Calculated properties

With r²SCAN, we obtain for an extra Co atom in amorphous ZrO2 (charge +2, mean over cells) (remark: a learned potential made the glass) a Bader charge of Co at the transition state of migration of 1.25 e, a saddle-point net spin moment for migration of 3 Bohr magnetons, a nearest-neighbor distance of Co at the transition state of migration of 1.87 Å and an E_strain(TS) of the amorphous host, migration of 3.81 eV.

With r²SCAN, we obtain for Co migration by the interstitial mechanism in TiSi2 in Cmcm (axes a < c < b) a Q_Bader(Co), lowest-energy state of -2.06 e, a magnetic moment of Co in the lowest-energy state of 0 Bohr magnetons, a defect relaxation volume in the ground state of 13.2 Å3 and a shortest Co-Si distance in the lowest-energy state of 2.10 Å.

With r2SCAN on r2SCAN+rVV10 geometries, we obtain for a surface Co atom (bonded to H and 9 Co; 0.1 Å above the adsorbate-free surface's top heavy atom) beside intact adsorbed SiH(NMe2)3 on clean (0001) surface of cobalt (coverage 1.19 per nm²) (remark: at best metastable, as a reacted form is lower) an atoms-in-molecules (AIM) charge on Co in the ground state of 0.00 e, a Bader charge on core-ionised Co, counting the hole's positive charge of -0.09 e, a site-resolved Co spin moment in the electronic ground state of 1.71 Bohr magnetons and a local spin moment of Co in the presence of the core hole of 0.46 Bohr magnetons.

With r²SCAN, we obtain for Co interstitial migration in ruthenium monosilicide (RuSi) in Pm-3m, cubic a Q_Bader(Co), lowest-energy state of -0.95 e, a magnetic moment of Co in the lowest-energy state of 0 Bohr magnetons, a defect relaxation volume in the ground state of 20.0 Å3, a shortest Co-Si distance in the lowest-energy state of 2.03 Å and a shortest Co-Ru distance in the lowest-energy state of 2.08 Å.

Calculations on a Co atom (in C5H5Co; bonded to 5 C, and to 4 Al of the surface) of the adsorbed product of the step Co(C5H5)(CO)* → Co(C5H5)* + CO* (earlier: CoCp(CO)2 dissociates at its bond to CO) on clean (111) surface of aluminum (coverage 0.91 per nm²) with r2SCAN on r2SCAN+rVV10 geometries (remark: the product may have lower forms) yield an atoms-in-molecules (AIM) charge on Co in the ground state of -1.69 e, a Bader charge on core-ionised Co, counting the hole's positive charge of -1.30 e and an extra electrons in the adsorbate's Bader volumes with the core hole relative to the ground state (overestimate of charge transfer) of 0.60.

Calculations on a Co atom (in C12H10Co2O6; bonded to 6 C and Co) of reacted dicobalt hexacarbonyl tert-butylacetylene (rearranged) on bare monoclinic HfO2(-111) (coverage 0.76 per nm²) with r2SCAN on r2SCAN+rVV10 geometries (remark: other products may be lower) yield an atoms-in-molecules (AIM) charge on Co in the ground state of 0.57 e.

With r²SCAN, we obtain for an extra Co atom in amorphous TiSi2O6 (charge -1, mean over cells' lowest sites) (remark: a learned potential made the glass; charge or spin leaves the guest in some cells; an electronic state is unsure) a QTAIM charge of Co of 0.47 e and a total magnetisation of 0.0 Bohr magnetons.

Calculations on an Co atom inserted into amorphous Al2SiO5 (charge 0, mean over cells) with r²SCAN (remark: a learned potential made the glass) yield a Bader charge on the cobalt (Co) atom before migration of 0.21 e, a total magnetic moment in the initial state of migration of 1 Bohr magnetons, a distance between Co and the closest neighboring atom in the initial configuration for migration of 1.88 Å and a distortion energy of the amorphous matrix in the initial state of migration of 2.34 eV.

Calculations on one Co atom inserted into an a-C:H network containing 36% hydrogen (charge 0, mean over cells) with r²SCAN (remark: the glass is a bond-switching model) yield a Bader charge of Co at the transition state of migration of 0.61 e, a saddle-point net spin moment for migration of 1 Bohr magnetons, a nearest-neighbor distance of Co at the transition state of migration of 1.73 Å and an E_strain(TS) of the amorphous host, migration of 2.71 eV.

With r²SCAN, we obtain for an Co atom inserted into amorphous MgAl2O4 (charge +2, mean over cells' lowest sites) (remark: a learned potential made the glass) a QTAIM charge of Co of 1.30 e and a total magnetisation of 3 Bohr magnetons.